First-principles data

| compound | space group | case | theory | remark | result |
|---|---|---|---|---|---|
| Ni6Pt5 | P1 | - | r²SCAN | - | elastic shear modulus 87 GPa; E 229 GPa |
| Na7VO6 | P42/nnm | - | r²SCAN | - | E_form -1.83 eV/atom |
| AgAt | F-43m, no. 216 | - | r²SCAN+rVV10 | - | energy of the rocksalt phase relative to this phase -27 meV per atom |
| HfSbPS6 | P-1, no. 2 | - | r²SCAN+rVV10 | - | magnetization M 0.00 Bohr magnetons per atom |
| OsSe6 | P21, no. 4 | - | r²SCAN+rVV10 | - | volume per atom 24.0 Å^3/atom |
| MnVF5 | C2/c, no. 15 | - | r²SCAN+U | - | mass per unit volume 3.65 g/cc |
| VSbO4Se | P21, no. 4 | - | r²SCAN+U+rVV10 | - | volume per atom 13.9 Å^3/atom |
| La2HfO5(311) surface | C2/c, no. 15 | - | r²SCAN | may be polar | E_surf 1.60 J m⁻² |
| Cr2RuS5 | C2/c, no. 15 | - | r²SCAN+rVV10 | - | volume per atom 16.1 Å^3/atom |
| Ni3CuGeSi3 | Pm, no. 6 | - | r²SCAN+rVV10 | - | incompressibility 157 GPa |
| CoPb | Immm | - | r²SCAN | - | mass per unit volume 10.55 g/cc; decomposition energy ΔEd (compound minus competing phases) 145 meV per atom; cohesion energy 3.63 eV/atom; DOS at EF 0.63 per eV per atom |
| alpha-SrBr2(121) surface | - | - | r²SCAN | - | E_surf 0.26 J m⁻² |
| Cu3O2(O2) | P-1, no. 2 | - | r²SCAN+U | - | volume per atom 10.1 Å^3/atom |
| Be2BO2(BO3) | Ima2, no. 46 | - | r²SCAN | - | volume per atom 8.4 Å^3/atom |
| PdTiO4 | P2/c, no. 13 | - | r²SCANh | - | calculated Eg 1.56 eV |
| CaMnAl2O6 | C2/m | - | r²SCAN+U | - | E_form -2.97 eV/atom |
| ordered Sc0.25Al0.75N | Cm, no. 8 | - | r²SCAN | - | E_form -1.61 eV/atom |
| KBC2O6 | C2 | - | r²SCAN | - | E_form -1.83 eV/atom |
| SrCa3Mn4O12 | Pmc21 | - | r²SCAN | - | elastic shear modulus 111 GPa; E 281 GPa |
| Mg6CrO7 | C2/m | - | r²SCAN | - | elastic shear modulus 118 GPa; E 286 GPa |
| Be3NiO5 | Cmc21, no. 36 | - | r²SCAN | - | magnetization M 0.00 Bohr magnetons per atom |
| SnV2O6 | P-31m, no. 162 | - | r²SCAN | - | mass per unit volume 5.62 g/cc; decomposition energy ΔEd (compound minus competing phases) 52 meV per atom; cohesion energy 5.62 eV/atom; DOS at EF 0.05 per eV per atom |
| Pb2InGaTe5 | Pbca | - | r²SCAN+rVV10 | - | E_form -0.37 eV/atom |
| V3Mn6C | I4/mmm | no spin | r²SCAN | - | E_form 0.09 eV/atom |